DFT results

Within PET-OMat-S (machine-learned potential), CuSnBi (Fddd) (remark: without LO-TO splitting) is found to have a highest optical phonon frequency at Γ of 105 1/cm.
Within HSE06, Sc4ZrAu (P4/mmm) (remark: without LO-TO splitting) is found to have a highest optical phonon frequency at Γ of 199 1/cm.
Ti2Al3 (I4/mmm) was studied in PET-OMat-S (machine-learned potential) (remark: without LO-TO splitting), where its highest optical phonon frequency at Γ equals 329 1/cm.
Ir4Mg3Si (I4/mmm) was studied in HSE06 (remark: without LO-TO splitting), where its highest optical phonon frequency at Γ equals 406 1/cm.